Calculated properties

Compound, Symmetry, Theory, Co 3d partial density of states at the Fermi level per eV per Co atom, Ni 3d partial density of states at the Fermi level per eV per Ni atom
intermetallic CoNi2, Pm, DFT (r2SCAN), 1.05, 1.04